| compound | case | method | remark | energy change from the bare film (per pair of charges put on the faces, taking up H2O, negative if favorable) [eV] |
|---|---|---|---|---|
| free-standing (011) slab of polar orthorhombic (Pca21) ZrO<sub>2</sub> with 8 cation layers | polar axis c, at -3% biaxial strain, with 1 × (OH⁻ added on the positive face and H⁺ added on the negative face) per 36 Å² cell | r2SCAN+rVV10 | not checked against measurements; the bare film is only metastable; it may have no barrier to the lower form; only metastable | -4.340 |